amorphous InGaO_x (In/Ga = 2/1), O atom (neighbours In at 2.05 Å (which has 5 O), In at 2.13 Å (6 O), In at 2.17 Å (6 O)), undefected host, quenched structure no. 6; LAK ΔSCF on r²SCAN geometries (remark: not checked against measurements; a learned potential made the glass); core-level O 1s binding-energy shift (relative to its element's mean in the defect-free film): -0.21 eV
a-InGaZnO (In:Ga:Zn = 3:2:1), Zn atom (bonded to 5 O; 2.67 Å from the defect) at an O vacancy (charge 0; the missing O was bonded to 1 In, 1 Ga and 1 Zn; nearest metals In at 1.8 Å, Ga at 2.5 Å, Zn at 2.6 Å, Zn at 2.7 Å and In at 3.3 Å); LAK on r²SCAN geometries (remark: such values missed their lab check; a learned potential made the glass; it may ionize in a larger cell); quadrupole coupling C_Q of ⁶⁷Zn: 28.7 MHz
AlN (space group F-43m), in tension along [111], other stresses relaxed; HSE06 on r²SCAN geometries (remark: on a coarse k-mesh that may miss the band edges); band gap (at r2SCAN's highest stress): 3.59 eV
SiH3CH3* → CH3* + SiH3* on I-precovered, Si-terminated Mo3Si(110) (5.9 I/nm²), lateral cell area: 1.35 nm²; harmonic transition-state theory on optB88-vdW//rev-vdW-DF2 (remark: the same calculation in rev-vdW-DF2 missed its lab check on clean surfaces' barriers; the layer rearranges into a higher form than its reference, and a lower one may exist); log10 of the forward rate constant in s⁻¹ (200 °C): -9.3; log10 of the forward rate constant in s⁻¹ (300 °C): -6.1; log10 of the forward rate constant in s⁻¹ (400 °C): -3.8; log10 of the reaction probability per collision from the gas (300 °C, if the layer doesn't block it): -18.4
α-quartz SiO2 (space group No. 154), hafnium replacing silicon neighboring sulfur replacing oxygen, charge +1, spin 1/2, about C1 symmetry, nucleus: Si with 3 O at 1.60 Å and 1 S at 2.13 Å, 2.13 Å from the atom with the most spin; PBEsol on HSE06 geometries; net spin on the atom (in its Voronoi cell): 0.009 electrons
WO3 in non-crystalline form, reaction W-O + H2 → W-H + H-O of one molecule with one W-O bond, pristine network before the molecule arrives, at one representative 2.02 Å bond from the attacked W in its WO5 unit to the leaving O, which bridges 2 W at 170°; r²SCAN+rVV10 (remark: a learned potential made the glass; its cells are open ones, with large voids); Bader charge of the attacked W: 2.90 e; Bader charge of the leaving O: -1.07 e
H3O⁺ attack on SiH2(OH)-SiH3 (a molecular model of silicon) in water with hydrolysis of the Si–Si bond, 1 M etchant, +3 explicit H2O, direct reaction, no adduct formed; ωB97M-V/C-PCM//B3LYP-D4 (remark: this method missed its lab check; probably too high, as the hydronium must stay beside the bond); Gibbs energy of the reactant complex relative to the separated reactants (25 °C): 34.4 kJ/mol; Gibbs energy of the transition state relative to the separated reactants (Si-O forms, Si-Si breaks and 3 H transfers, 25 °C): 170.6 kJ/mol; Gibbs energy of the product complex relative to the separated reactants (25 °C): -63.2 kJ/mol
SiMe3Cl adsorbed on hydroxylated α-Al2O3(1-102), with 4.1 terminal OH and 4.1 bridging OH per nm², coverage 0.82 per nm², reacted: split into SiC3H9 (on O) and Cl (on Al), 1 Si-Cl bond opened; RPBE-D3//r²SCAN+rVV10 (remark: not checked against measurements; other products may be lower); reactive adsorption energy from the gas (negative if exothermic): -1.52 eV